r2SCAN+rVV10 run on a-SiCN:H with 39 at.% H (modeled as Si36N22C28H54), reaction Si-H + HCl → Si-Cl + H2 of one molecule with one Si-H bond, at one 1.49 Å bond picked as typical, with the attacked Si bonded to 1 H, 2 N and 1 C, and the leaving H to 1 Si, with the molecule beside it, before it reacts (remark: the glass is a bond-switching model) finished: distance from the attacked Si to the leaving H = 1.48 Å, distance from the attacked Si to the molecule's Cl = 3.51 Å, distance from the molecule's Cl to the transferred H = 1.36 Å, distance from the leaving H to the transferred H = 2.33 Å